Simulation summary

With HSE06, we obtain for N on O's site in amorphous In-Ga-Zn oxide (In:Ga:Zn = 1:3:2) (at an O site originally bonded to Ga at 1.85 Å, In at 2.06 Å, In at 2.12 Å, Zn at 2.47 Å, Fermi level at the conduction band minimum, against ½N2 and ½O2) (remark: a learned potential made the glass; not checked against measurements, and a related check on crystals missed; one site in one model) a formation energy of the defect in the +1 charge state of 6.36 eV and a formation energy of the defect in the -1 charge state of 3.62 eV.
Calculations on CHCHCH(O)CHCCC_ads on ruthenium (10-11) with optB88-vdW//rev-vdW-DF2 (remark: the same calculation in rev-vdW-DF2 missed its lab check) yield a ΔE<sub>f</sub> (vs. CH<sub>4</sub>(g), H<sub>2</sub>O(g), H<sub>2</sub>(g)) of 7.15 eV.
Calculations on interstitial hydrogen in amorphous gallium zinc oxide (Ga:Zn = 1:2) (mean over 6 sites with 1 Ga + 1 Zn around the site, Fermi level at the conduction band minimum, against ½H2) with HSE06 (remark: a learned potential made the glass; not checked against measurements) yield an E<sub>f</sub> (q = -1, hydride only at q = -1) of 0.58 eV.
Calculations on CH<sub>3</sub>C(CH)NH<sub>2</sub>_ads on cobalt (0001) with RPBE//rev-vdW-DF2 (remark: the same calculation in rev-vdW-DF2 missed its lab check) yield a ΔE<sub>f</sub> (vs. CH<sub>4</sub>(g), NH<sub>3</sub>(g), H<sub>2</sub>(g)) of 3.80 eV.